Calculated properties

Ti2Mn2GeAs (Pmc21) by r²SCAN -> theoretical electronic band gap 0.00 eV